We ran r²SCAN+U on Co2B2O5 (space group P-1) and found that its root-mean-square displacement of Co along one axis at 0 K is 0.041 Å, its root-mean-square displacement of B along one axis at 0 K is 0.052 Å and its root-mean-square displacement of O along one axis at 0 K is 0.057 Å.